Computed values

We ran PBEsol ΔSCF on r2SCAN geometries on Sc_Hf–S_O in m-HfO2 (charge +1, on the O site with 3 Hf at 2.04 to 2.14 Å, atom: O with 1 S at 1.70 Å, 2 Hf at 2.14 to 2.22 Å and 1 Sc at 2.27 Å, 1.7 Å from the defect) (remark: such values missed their lab check) and found that its oxygen 1s core-electron binding energy minus its value at the same site in the defect-free lattice is 2.07 eV and its O 1s binding energy minus its site-averaged value in the defect-free lattice is 1.83 eV.